Calculations on AgNiF4 (silver nickel fluoride) in P21/c (spins parallel) with BEEF-vdW yield a magnetization M of 0.2 Bohr magnetons per atom.

Calculations on WCr2PtC (tungsten chromium platinum carbide) in P4/mmm (on the lattice of WCr2PtN) with TM yield a magnetization M of 0.0 Bohr magnetons per atom.